Compound & Symmetry & System & Method & Remark & Hole eff. mass (directional harmonic avg.) [m₀] \\
\hline
LuInTa$_{2}$O$_{8}$ & P2 & +1.5% biaxial strain in the (001) plane & DFT-r2SCAN & doubtful & 1.661 \\
Cu$_{2}$InAlO$_{4}$ & P2/m & -2.4% biaxial strain in the (001) plane, other dimensions held & PBEsol+U & doubtful & 1.206 \\
Cd$_{3}$Mg$_{4}$S$_{4}$Se$_{3}$ & R3m & +1.2% biaxial strain in the (11-20) plane & DFT (LDA) & - & 0.426 \\
SbNbC$_{2}$ & - & freestanding sheet, +2.4% uniaxial strain in its plane, at right angles to a shortest lattice vector & PBE+SOC & - & 0.685 \\